{"compound": "FeCu3", "space_group": "P4/mmm", "method": "PET-OMat-S (machine-learned potential)", "remark": "doubtful", "enthalpy of formation [eV/atom]": 0.20}
{"compound": "HfTaS3Se", "space_group": "P3m1", "method": "PBE+D3(BJ)", "enthalpy of formation [eV/atom]": -1.32}
{"compound": "Cu2CdZnO4", "space_group": "Pm", "method": "MACE-MPA-0 (machine-learned potential)", "enthalpy of formation [eV/atom]": -0.89}
{"compound": "MoTiCr2N4", "space_group": "P2/m", "method": "WC", "remark": "doubtful: it includes the strain energy of another functional's geometry", "enthalpy of formation [eV/atom]": -1.04}